{"compound": "amorphous Al₂O₃ surface at a coverage of 7.2 F atoms per nm²", "system": "surface Al atom (bonded to F and 4 O, and to O of the adsorbate; 1.8 Å below the adsorbate-free surface's top heavy atom) beside intact adsorbed CoCp(CO)2, coverage 0.90 per nm²", "method": "HSE06 ΔSCF on r²SCAN+rVV10 geometries", "remark": "its lab check passed, but had no case like this; one small patch, and a learned potential made the glass; the surface is metastable, as it has a lower form; its calibration, in a metal, may not carry over; a bond of the surface opens", "Al 2p3/2 XPS binding energy referred to the vacuum level of the surface before adsorption and calibrated to a single measured peak [eV]": 81.79}